Simulation summary

Compound & Space group & Method & Result \\
\hline
PbZrO$_3$ & Pbam & r2SCAN meta-GGA & DOS effective mass of electrons m$_{de}$ 0.42 m₀; electron effective mass in the lightest direction 0.28 m₀; largest principal value of the conduction-band effective mass tensor 0.66 m₀; vertical energy gap from the conduction band edge to the next band up 0.55 eV; valence-band DOS effective mass 1.42 m₀; hole effective mass in the lightest direction 0.68 m₀ \\
SnAs2S & Pmn21 & r2SCAN+rVV10 & DOS effective mass of electrons m$_{de}$ 0.43 m₀; electron effective mass in the lightest direction 0.12 m₀; largest principal value of the conduction-band effective mass tensor 0.64 m₀; vertical energy gap from the conduction band edge to the next band up 1.24 eV; valence-band DOS effective mass 0.48 m₀; hole effective mass in the lightest direction 0.13 m₀ \\
In4TeSe5 & P1 & r2SCAN+rVV10 & DOS effective mass of electrons m$_{de}$ 0.15 m₀; electron effective mass in the lightest direction 0.14 m₀; largest principal value of the conduction-band effective mass tensor 0.17 m₀; vertical energy gap from the conduction band edge to the next band up 0.74 eV; valence-band DOS effective mass 1.25 m₀; hole effective mass in the lightest direction 0.39 m₀ \\
SrAl2O4 & P21 & r2SCAN meta-GGA & DOS effective mass of electrons m$_{de}$ 0.44 m₀; electron effective mass in the lightest direction 0.43 m₀; largest principal value of the conduction-band effective mass tensor 0.46 m₀; vertical energy gap from the conduction band edge to the next band up 2.15 eV; valence-band DOS effective mass 5.68 m₀; hole effective mass in the lightest direction 4.73 m₀ \\
BaGa$_2$Te$_4$ & Cccm & r2SCAN+rVV10 & DOS effective mass of electrons m$_{de}$ 0.25 m₀; electron effective mass in the lightest direction 0.25 m₀; largest principal value of the conduction-band effective mass tensor 0.26 m₀; vertical energy gap from the conduction band edge to the next band up 1.57 eV; valence-band DOS effective mass 2.18 m₀; hole effective mass in the lightest direction 0.67 m₀ \\
MnPtI$_6$ & R$\bar{3}$ & r2SCAN+U & DOS effective mass of electrons m$_{de}$ 2.76 m₀; smallest splitting between the lowest and next conduction bands near the conduction band minimum 0.03 eV; electron effective mass in the lightest direction 1.26 m₀; largest principal value of the conduction-band effective mass tensor 2.20 m₀; vertical energy gap from the conduction band edge to the next band up 0.13 eV; valence-band DOS effective mass 2.07 m₀ \\
TlInO$_2$ & R$\bar{3}$m & r2SCAN meta-GGA & DOS effective mass of electrons m$_{de}$ 0.60 m₀; electron effective mass in the lightest direction 0.25 m₀; largest principal value of the conduction-band effective mass tensor 0.33 m₀; valence-band DOS effective mass 3.01 m₀; hole effective mass in the lightest direction 0.49 m₀; m$_h$* along the heaviest direction 0.88 m₀ \\
Cs2Sn2O3 & Pm-3m & r2SCAN+rVV10 & DOS effective mass of electrons m$_{de}$ 7.05 m₀; electron effective mass in the lightest direction 1.21 m₀; largest principal value of the conduction-band effective mass tensor 1.21 m₀; vertical energy gap from the conduction band edge to the next band up 0.63 eV; valence-band DOS effective mass 0.60 m₀; hole effective mass in the lightest direction 0.65 m₀ \\
RhSeCl & C2/m & r2SCAN+rVV10 & DOS effective mass of electrons m$_{de}$ 1.36 m₀; electron effective mass in the lightest direction 0.39 m₀; largest principal value of the conduction-band effective mass tensor 1.27 m₀; vertical energy gap from the conduction band edge to the next band up 0.60 eV; valence-band DOS effective mass 2.54 m₀; hole effective mass in the lightest direction 0.75 m₀ \\
Dion–Jacobson layered perovskite RbCa$_2$Ta$_3$O$_{10}$ & - & r2SCAN meta-GGA & DOS effective mass of electrons m$_{de}$ 0.88 m₀; electron effective mass in the lightest direction 0.30 m₀; vertical energy gap from the conduction band edge to the next band up 0.27 eV; valence-band DOS effective mass 9.71 m₀; hole effective mass in the lightest direction 2.28 m₀; energy separation between the highest and second-highest valence bands at the VBM k-point 0.00 eV \\
In$_3$AsSe$_3$ & Pmm2 & r2SCAN+rVV10 & DOS effective mass of electrons m$_{de}$ 0.12 m₀; electron effective mass in the lightest direction 0.11 m₀; largest principal value of the conduction-band effective mass tensor 0.15 m₀; vertical energy gap from the conduction band edge to the next band up 1.58 eV; valence-band DOS effective mass 2.09 m₀; hole effective mass in the lightest direction 0.36 m₀ \\
CaFeO$_2$ & P$\bar{4}$m2 & r2SCAN+rVV10 & DOS effective mass of electrons m$_{de}$ 0.44 m₀; electron effective mass in the lightest direction 0.16 m₀; largest principal value of the conduction-band effective mass tensor 0.79 m₀; vertical energy gap from the conduction band edge to the next band up 0.93 eV; valence-band DOS effective mass 10.43 m₀; hole effective mass in the lightest direction 1.62 m₀ \\
alabandite (MnS) & - & r2SCAN meta-GGA & DOS effective mass of electrons m$_{de}$ 4.13 m₀; electron effective mass in the lightest direction 1.53 m₀; largest principal value of the conduction-band effective mass tensor 1.53 m₀; vertical energy gap from the conduction band edge to the next band up 0.86 eV; valence-band DOS effective mass 0.89 m₀; hole effective mass in the lightest direction 0.44 m₀ \\
Mn$_3$GeTe$_4$ & R$\bar{3}$m & r2SCAN+rVV10 & DOS effective mass of electrons m$_{de}$ 2.65 m₀; electron effective mass in the lightest direction 0.71 m₀; largest principal value of the conduction-band effective mass tensor 4.88 m₀; vertical energy gap from the conduction band edge to the next band up 0.08 eV; valence-band DOS effective mass 1.14 m₀; hole effective mass in the lightest direction 0.36 m₀ \\
Ag$_2$TeBr$_6$ & P$\bar{3}$1m & r2SCAN+rVV10 & DOS effective mass of electrons m$_{de}$ 2.14 m₀; electron effective mass in the lightest direction 0.74 m₀; largest principal value of the conduction-band effective mass tensor 1.06 m₀; vertical energy gap from the conduction band edge to the next band up 0.11 eV; valence-band DOS effective mass 9.29 m₀; hole effective mass in the lightest direction 2.54 m₀ \\
orthorhombic BeSiN$_2$ & Pna2$_1$ & r2SCAN meta-GGA & DOS effective mass of electrons m$_{de}$ 0.78 m₀; electron effective mass in the lightest direction 0.36 m₀; largest principal value of the conduction-band effective mass tensor 0.60 m₀; vertical energy gap from the conduction band edge to the next band up 0.62 eV; valence-band DOS effective mass 2.47 m₀; hole effective mass in the lightest direction 1.00 m₀ \\